Calculated properties

When CrHfN [P4/nmm] (-1% uniaxial strain along [001]) is calculated with rev-vdW-DF2, the density of states within about 0.2 eV of the Fermi energy is 0.542 states/eV per atom. Measurements on Mo (Im-3m) find a shear modulus of 117 GPa (297 K), a Young's modulus of 325 GPa (bcc), a C11 of 460 GPa (single crystal, 293 K, ultrasonic) and a C12 of 176 GPa (bcc, single crystal, 298 K). We ran PBEsol on Mo and found that its density of states within about 0.2 eV of the Fermi energy is 0.629 states/eV per atom, its Fermi-surface average of v_F is 7.960 10⁵ m/s, its Hill-averaged shear modulus G_H is 129.5 GPa, its polycrystalline Young's modulus (Hill) is 336.2 GPa, its elastic stiffness constant C11 is 492.8 GPa and its elastic stiffness constant C12 is 170.0 GPa.